| Crystal | Symmetry | System | Theory | Remark | Result |
|---|---|---|---|---|---|
| gas-phase reaction SeH(iPr) → SeH + iPr | - | - | a collision-limit estimate on ωB97M(2)//PBE0-D3(BJ) | not checked against measurements | log10 of an upper bound on the high-pressure rate constant in s⁻¹ (200 °C) -10.9; log10 of an upper bound on the high-pressure rate constant in s⁻¹ (300 °C) -5.9; log10 of an upper bound on the high-pressure rate constant in s⁻¹ (400 °C) -2.4 |
| splitting of chemisorbed CHCHCHCCH into adsorbed CHCCHCHC and a hydrogen adatom on Si-terminated NbSi2(10-12) | - | - | harmonic transition-state theory on RPBE//rev-vdW-DF2 | - | log10 of the forward rate constant in s⁻¹ (200 °C) 3.7; log10 of the forward rate constant in s⁻¹ (300 °C) 5.3; log10 of the forward rate constant in s⁻¹ (400 °C) 6.5; log10 of the backward rate constant in s⁻¹ (300 °C, per site at unit coverages) 6.0 |
| [As(OH)2(H2O)]+ in water | - | trigonal-pyramidal geometry, singlet state | B3LYP-D4/C-PCM with 12 explicit outer waters | - | mean bond length from As to hydroxide 1.785 Å; mean bond length from As to water 1.939 Å; mean number of hydrogen bonds donated to the outer waters 4; mean number of hydrogen bonds accepted from the outer waters 2.5 |
| one Pt dopant at a first-layer Ti lattice site of the Ti(0001) slab | - | - | rev-vdW-DF2 | magnetic, but relaxed without spin | height of Pt above the clean surface's top atoms -0.11 Å; displacement of Pt from the lattice site 0.31 Å; distance from Pt to the nearest Ti 2.62 Å; Bader charge of Pt -2.00 e; largest displacement of a host atom 0.19 Å |
| bare monoclinic WO3(001) substrate | - | ordered monolayer of the phosphonic acid C6H7O3P (R-PO(OH)2 → RPO3H* + H*, R = phenyl, H* on a surface anion), packing density 3.69 molecules/nm², 2 per supercell | BEEF-vdW on rev-vdW-DF2 geometries | this kind of calculation missed its lab check; such changes were mostly too negative; protons moved, so the layer isn't quite the equation's product | change in work function on coating (the step in the vacuum level, with no band bending) -2.15 eV |
| the gas-phase dissociative electron attachment e⁻ + RuO2F → RuOF + O⁻ | - | - | B2GP-PLYP-D3(BJ)//ωB97X-D3(BJ) | not checked against measurements; a ground state's spin is unsure; spin-contaminated | thermochemical threshold energy at 0 K 3.70 eV |
| amorphous multicomponent oxide with In, Ga and Zn cations in a mole ratio of 3:1:1 | - | O atom (neighbours Ga at 1.89 Å (which has 4 O), Zn at 1.97 Å (3 O), Zn at 2.09 Å (5 O), In at 2.16 Å (5 O); 2.58 Å from the defect) at an O vacancy (charge +2; the missing O was bonded to 2 In and 2 Zn; nearest metals In at 2.2 Å, In at 2.3 Å, Zn at 2.4 Å, Zn at 2.8 Å and Zn at 3.0 Å), broadening of 1 eV, energy axis shifted so the ZnO peak matches experiment | r2SCAN with half a core hole | not checked against measurements; a learned potential made the glass | peak cross-section of the O K-edge absorption (1st of 2 peaks) 1.22 Mb; peak cross-section of the O K-edge absorption (2nd of 2 peaks) 1.06 Mb |
| rutile TiO2 with 1 Al for Ti and 1 V for Ti in 8 formula units | - | lowest arrangement found, stress-free, space group P1, the ideal rutile cell's axes a ≤ b | DFT-LDA | not checked against measurements; undoped rutile TiO2 comes out much too soft; includes local shifts around the defects | mean polar displacement of Ti along a 0.017 Å; mean polar displacement of Ti along b 0.010 Å; mean polar displacement of Ti along c 0.031 Å |
| Sc–O bond cleavage in Sc(OH)2(H2O)-OSc(OH)2(H2O) (a cluster model of Sc2O3) by HF2⁻ in aqueous solution | - | 3 additional explicit H₂O, etchant at 1 mol L⁻¹, path starting with binding of the new group at the metal center | LC-ωPBE-D3(BJ)/SMD//B3LYP-D4 | this method missed its lab check; includes the metal's uptake of water; the metal may hold too few waters; forms with a further bridge, which can be much lower, were left out | Gibbs energy of the third intermediate relative to the separated reactants (with the bond whole and a new group other than water on the metal, 25 °C) -93.9 kJ/mol; Gibbs energy of the fourth transition state relative to the separated reactants (Sc-O breaks, 25 °C) -72.3 kJ/mol; Gibbs energy of the product complex relative to the separated reactants (25 °C) -77.2 kJ/mol |
| Si(OH)2F-H oxidation at the Si-H bond (oxidant: H2O2, solvent: water) | - | 3 additional explicit water molecules, 1 M etchant, stepwise oxidation | ωB97M-V/SMD//B3LYP-D4 | this method missed its lab check | electronic energy of the reactant complex relative to the separated reactants -38.5 kJ/mol; electronic energy of the first transition state relative to the separated reactants (Si-O forms and 2 H transfers) 19.6 kJ/mol; electronic energy of the intermediate relative to the separated reactants (adduct) -10.4 kJ/mol; electronic energy of the second transition state relative to the separated reactants (H-O forms, Si-H breaks, O-O breaks and 2 H transfers) 49.5 kJ/mol; electronic energy of the product complex relative to the separated reactants -496.8 kJ/mol |
| theta-TaN | P-6m2 | Hf on Ta's site | RPBE | a doubtful electronic state; not checked against measurements | lowest principal value of the elastic dipole (positive if it expands the crystal) 4.9 eV; middle principal value of the elastic dipole (positive if it expands the crystal) 5.2 eV; highest principal value of the elastic dipole (positive if it expands the crystal) 5.2 eV |
| gaseous Nb(NMe2) | - | name: (dimethylamido)niobium | ωB97X-D3(BJ) | - | zero-point energy 2.217 eV |
| a single Rh adatom at a B step (with a triangular microfacet), with Al in every second site of its edge, of Rh(111) | - | - | transition-state theory on PBEsol | the same calculation in r2SCAN+rVV10 missed its lab check on barriers; the adatom is metastable, as it's lower once it enters or rearranges the surface; the added element's arrangement is assumed | rate per path of descending the step by a hop (25 °C) 0.0023 s⁻¹; rate per path of descending the step by a hop (100 °C) 2.4 s⁻¹; rate per path of descending the step by a hop (250 °C) 6500 s⁻¹; rate per path of descending the step by a hop (400 °C) 510000 s⁻¹ |
| InGaZnO4 with an amorphous structure | - | O atom (bonded to 1 In, 2 Ga and 1 Zn; 3.96 Å from the defect) at interstitial H (charge -1; as H on metal; nearest metals Ga at 1.9 Å, In at 1.9 Å, Ga at 3.2 Å, Ga at 3.2 Å and Ga at 3.4 Å) | HSE06 on r2SCAN geometries | such values missed their lab check; a learned potential made the glass; usually not the lowest form at this charge; includes a lasting rearrangement of the glass | quadrupole coupling C_Q of ¹⁷O -2.53 MHz |
| amorphous gallium-zinc oxide (1:5 Ga:Zn) | - | O atom (neighbours Zn at 1.91 Å (which has 3 O), Zn at 1.94 Å (3 O), Zn at 1.95 Å (5 O), Zn at 1.95 Å (4 O); 2.49 Å from the defect) at an O vacancy holding one H (charge -1; as H on metal; the missing O was bonded to 4 Zn; nearest metals Zn at 1.4 Å, Zn at 1.6 Å, Zn at 1.8 Å, Zn at 2.2 Å and Zn at 3.6 Å) | r2SCAN ΔSCF | not checked against measurements; a learned potential made the glass; metals trap two of the electrons, and in HSE06 such forms are almost never as stable as charge +1; without the cell's charged background, about 0.2 eV higher per unit of positive charge | core-level O 1s binding-energy shift (relative to its element's mean in the defect-free film) -0.29 eV |
| perovskite compound BaTiO3 | - | film orientation: (111), biaxial strain: -2%, SG: R3m, axes: pseudocubic a ≤ b ≤ c, T: 0 K, single domain, constant strain | r2SCAN+rVV10 with PBEsol's Born charges and ε∞ | this method missed its lab check; the cell is polar, so this may be a frozen ferroelectric's response; r2SCAN+rVV10 missed a lab check of how strain shifts anatase's soft mode | polarization induced by 1 MV/cm (normal to the film, in the softer sense) 4.39 μC/cm²; energy density stored at 1 MV/cm (normal to the film, in the softer sense) 2.31 J/cm³ |